DFT results

| Crystal | Symmetry | System | Theory | Remark | Result |
|---|---|---|---|---|---|
| Al2PAs | P3m1 | (11-20) surface, 6.0 Å film | DFT (PBE) | - | surface energy 0.76 J m-2 |
| ordered Ge₀.₅Si₂.₅N₄ | I4̄ | substitutional sulfur impurity at the nitrogen site (next to 1 Ge and 2 Si), 1/16 substitution | PBE+D3(BJ) | doubtful: it includes the strain energy of another functional's geometry | substitution energy 4.31 eV |
| AlInO₃ | R3c | neutral missing oxygen atom, calculated in a cell of 40 atoms | DFT (r2SCAN) | - | average displacement of first-nearest-neighbor atoms away from the defect site -0.027 Å; displacement d_max of the most displaced host atom 0.408 Å |
| TaW | Cmmm | (100) surface, 4.8 Å film | DFT (r2SCAN) | - | surface energy 3.67 J m-2 |